DFT results

Within HSE06, Ga2MgTe4 (space group P-42m) is found to have a photon energy at which the absorption coefficient reaches 10 μm⁻¹ of 2.475 eV, a reflectance (589 nm) of 27.37 %, a refractive index at 589 nm of 3.174, an extinction coefficient at 589 nm of 0.239, a refractive index at 193 nm of 1.923 and an extinction coefficient at 193 nm of 2.429. Within HSE06, AlHfTi6 (space group P-6m2) is found to have a calculated VBM–CBM gap of 0.0 eV.